As measured, CaTa2O6 (phase not stated) has a band gap of 4.0 eV. evGW0@r²SCAN predicts that calcium metatantalate (C2/m) has a computed band gap of 6.70 eV.

SevenNet-0 (machine-learned potential) predicts that Sr2LuPO6 (Fm-3m) has a lowest optical phonon at the zone centre (negative if imaginary) of 79.03 cm⁻¹.

vdW-DF-cx predicts that intermetallic Hf5ZrRh4Cu2 (I4/mmm) (remark: doubtful: it includes the strain energy of another functional's geometry) has an energy of formation of -0.60 eV/atom.

HSE06 gives rock-salt indium(II) telluride (biaxial ε_∥ = -2.4%, (111) plane) (remark: doubtful: the k-mesh, or the interpolation on it, may be too coarse) a lowest optical phonon at the zone centre (negative if imaginary) of 79.19 cm⁻¹.

HSE06 gives TiIn3N4 (titanium indium nitride) (Pm) a volume of 14.9 Å³/atom.

PET-OMat-S (machine-learned potential) predicts that intermetallic Ir2Mg3 (P-3m1) has an energy of formation of -0.16 eV/atom.

PET-MAD-S 1.6 (machine-learned potential) predicts that Ga7P2As3Sb2 (R3m) has an elastic constant C44 of 35.73 GPa, a Poisson's ratio (Hill average) of 0.239, a Vickers hardness (empirical estimate) of 5.917 GPa, a longitudinal speed of sound in a polycrystal of 4.736 km/s, a transverse speed of sound in a polycrystal of 2.774 km/s and an elastic Debye temperature of 318.7 K.

HSE06 predicts that CN (Pnnm) (+1% uniaxial strain along [010], other dimensions held) has a lowest optical phonon at the zone centre (negative if imaginary) of 299.4 cm⁻¹.

PBEsol gives intermetallic AgIn (P-1) an energy of formation of -0.03 eV/atom.

r2SCAN predicts that AgAlSiS4 (I-4) has a computed smallest direct gap of 3.519 eV.

SevenNet-l3i5 (machine-learned potential) predicts that InAl3N3As (P3m1) (remark: doubtful: it relaxed to a cell whose proportions differ from the given one's by over 8%) has an energy of formation of -0.56 eV/atom.

r²SCAN-L predicts that Y2LiSi2 (P4/mbm) (on the lattice of Y2IrSi2) (remark: doubtful) has a density of states within about 0.2 eV of the Fermi level of 0.466 states/eV per atom.